Formula	Space group	Case	Theory	Remark	Result
K2FeC4O4	Fddd	Re substituting for Fe, 1 in 4	mBEEF	-	total spin magnetic moment of the cell 1 Bohr magnetons; maximum site-projected spin moment 0.153 Bohr magnetons
CaFeSbO5	C2/c	neutral Ca vacancy, 32-atom cell	r2SCAN+rVV10	-	total spin magnetic moment of the cell 0.000 Bohr magnetons; maximum site-projected spin moment 3.787 Bohr magnetons
Tl2AlF5	Cmcm, no. 63	Pb at the Tl position (Pb_Tl), 1 in 8	r2SCAN+rVV10	-	total spin magnetic moment of the cell 1 Bohr magnetons; maximum site-projected spin moment 0.173 Bohr magnetons
K3NiO2	P4_12_12, no. 92	Ag at the Ni position (Ag_Ni), 1 in 4	AM05	-	total spin magnetic moment of the cell 3 Bohr magnetons; maximum site-projected spin moment 0.753 Bohr magnetons
In2Al3P3Sb2	R3m, no. 160	Cd at the In position (Cd_In) (next to 1 P and 3 Sb), 1 in 8	HSE06	doubtful	total spin magnetic moment of the cell 0.000 Bohr magnetons; maximum site-projected spin moment 0.000 Bohr magnetons
KNaS	P4/nmm, no. 129	neutral K-site vacancy (V_K), 24-atom cell	PBEsol	-	total spin magnetic moment of the cell 1 Bohr magnetons; maximum site-projected spin moment 0.121 Bohr magnetons
Sr2SnO4 (strontium orthostannate)	Cmce, no. 64	P at the O position (P_O) (4-fold site), 1 in 16	LDA	-	total spin magnetic moment of the cell 1 Bohr magnetons; maximum site-projected spin moment 0.247 Bohr magnetons
W3MoSe3Te5	P3m1	Pt substituting for W (next to 6 Se), 1 in 9	r2SCAN+rVV10	doubtful: the moment doesn't fit the electron count, so bands are partly filled on this k-mesh	total spin magnetic moment of the cell 1.862 Bohr magnetons; maximum site-projected spin moment 0.632 Bohr magnetons
double perovskite strontium aluminum niobate	-	Ir at the Nb position (Ir_Nb), 1 in 4	MS-PBEl	-	total spin magnetic moment of the cell 2 Bohr magnetons; maximum site-projected spin moment 1.073 Bohr magnetons
Al6BP7	R3m, no. 160	Se at the P position (Se_P) (site 4 of 7), 1 in 21	HSE06	doubtful	total spin magnetic moment of the cell 1 Bohr magnetons
SnH2F2	P21	In substituting for Sn, 1 in 6	LDA	-	total spin magnetic moment of the cell 1 Bohr magnetons
chalcopyrite AgGaS2	I-42d	Fe substituting for Ga, 1 in 8	r2SCAN+rVV10	-	total spin magnetic moment of the cell 5 Bohr magnetons; maximum site-projected spin moment 3.670 Bohr magnetons